An ordered monolayer of the carboxylic acid C13H26O2 (R-COOH → RCOO* + ½ H2, R = dodecyl) on bare W(110) (4.04 molecules per nm², 2 per cell) was studied in optB88-vdW on rev-vdW-DF2 geometries (remark: not checked against measurements), where its reaction energy per molecule relative to the uncoated surface and gas-phase molecules (negative = favorable) equals -3.55 eV. An ordered monolayer of the carboxylic acid C9H18O2 (R-COOH → RCOO* + H*, R = octyl, H* on a surface anion) on bare ($\bar{1}$11) surface of the monoclinic polymorph of HfO$_2$ (areal density 4.58 nm⁻², 2-molecule supercell) was studied in r2SCAN+rVV10 on rev-vdW-DF2 geometries (remark: not checked against measurements), where its reaction energy per molecule relative to the uncoated surface and gas-phase molecules (negative = favorable) equals -2.87 eV.